Simulation summary

compound	space group	system	observed	theory	remark	result
WRe<sub>3</sub>(11-20) surface	P-6m2	-	-	r2SCAN	-	surface energy γ 2.98 J m-2
B2 Bi2 O7 Zn1	Pba2	-	density 7.036 g/cm³ (orthorhombic, single crystal)	HSE06	-	theoretical direct gap E<sub>g</sub>^dir 3.97 eV; mass per unit volume 6.97 g/cm³; E<sub>compound</sub> − E<sub>competing</sub> phases -8 meV per atom
Ba<sub>2</sub>NdAlO<sub>5</sub>	P2<sub>1</sub>	-	-	r²SCAN+rVV10	4f moments left out	total magnetic moment per atom 0.00 μ_B/atom
SrZrGeO<sub>5</sub>	C2/c	-	-	MPB, on r²SCAN with the gap of HSE06	-	lower wavelength bound of a waveguide's anomalous-dispersion regime 631 nm
NiRhGe(210) surface	Pnma	without spin polarization	-	r²SCAN+rVV10	-	surface energy γ 1.97 J m-2
LuMn4Al8	I4/mmm	-	-	r2SCAN	-	G 85 GPa; elastic modulus 199 GPa
BiMg2O4	C2/m	-	-	HSE06	-	theoretical direct gap E<sub>g</sub>^dir 1.44 eV
SiAsS	P-1	-	-	r²SCAN+rVV10	-	mass per unit volume 3.22 g/cm³; E<sub>compound</sub> − E<sub>competing</sub> phases 67 meV per atom; E<sub>coh</sub> per atom 4.01 eV atom⁻¹
NaLiGa<sub>2</sub>Si<sub>4</sub>O<sub>12</sub>	C2	-	-	r2SCAN	-	phonon thermal conductivity κ<sub>ph</sub> in the direction where it is highest, from the Boltzmann equation with r2SCAN at 300 K 5.32 W/m-K
RbNbS<sub>5</sub>(001) surface	P2<sub>1</sub>/c	-	-	r2SCAN	-	surface energy γ 0.13 J m-2
BaAgGa6	P4/mmm	(211) surface	-	r2SCAN	-	work function Φ 3.50 eV
Ca<sub>2</sub>VO<sub>3</sub>	P-3m1	-	-	Boltzmann equation in r²SCAN+U	without scattering by spins	lattice thermal conductivity anisotropy κ<sub>max</sub>/κ<sub>min</sub> at 300 K (r2SCAN+U, BTE) 1.11; lowest directional κ<sub>L</sub> at 300 K (r2SCAN+U, phonon BTE) 24.15 W/m-K; mean phonon thermal conductivity κ<sub>ph</sub> at 300 K calculated using r2SCAN with a Hubbard U correction 25.89 W/m-K